Simulation summary

Calculations on the step in which adsorbed CH3C(C)CC(CH2)CH2 and adsorbed O react to give adsorbed CH3C(C)CC(CH)CH2 and adsorbed OH on Ru(10-15) with optB88-vdW//rev-vdW-DF2 (remark: the same calculation in rev-vdW-DF2 missed its lab check) yield an activation barrier from the separately adsorbed reactants of 1.62 eV. With optB88-vdW//rev-vdW-DF2, we obtain for the surface reaction Al(CH3)3Br(ads) + MoO2Br(ads) → Al(CH3)2Br(ads) + MoO2(CH3)Br(ads) on Mo(321) (remark: the same calculation in rev-vdW-DF2 missed its lab check; the program warned about an electronic state; close to its periodic image, so may depend on the cell's size; the path may rise further; only an estimate, as no saddle converged; further bonds break past the saddle) an activation barrier from the separately adsorbed reactants of 0.31 eV.